| Formula | Symmetry | Case | Functional | Result |
|---|---|---|---|---|
| Zn16Cu7Hf6(100) | Fm-3m | - | r2SCAN+rVV10 | work function 4.1 eV |
| AlSiCN | Pmn21 | (110) surface, slab: large | the study of adsorption in HSE06+D4 (starting from r2SCAN's structures) | H adsorption energy (HSE06+D4) -1.05 eV |
| TiP-type zirconium monoarsenide | - | - | DFT (r2SCAN) | elastic shear modulus 71 GPa; E 179 GPa |
| V5CAs3 | P63/mcm | - | DFT (r2SCAN) | bulk modulus K 155 GPa |